Simulation summary

crystal & symmetry & functional & lattice constant a [Å] & lattice constant b [Å] & lattice constant c [Å] & density [g/cm³] & mean distance to the nearest neighbour [Å] & β of the conventional cell [°] & experiment \\
\hline
alpha-Sn₂P₂O₇ & - & DFT-PBEsol & 5.204 & 9.708 & 7.254 & 4.105 & 1.640 & 114.7 & Sn2P2O7 (amorphous): density = 4.009 g/cm³ (288.6 K) \\
Au₂CuInSn₄ & P2/m & DFT-r2SCAN & 5.491 & 4.375 & 7.781 & 9.307 & 2.715 & 91.80 & - \\